Within DFT-r2SCAN, Al1 Pt3 (space group #140) is found to have a volume of 15 Å3/atom.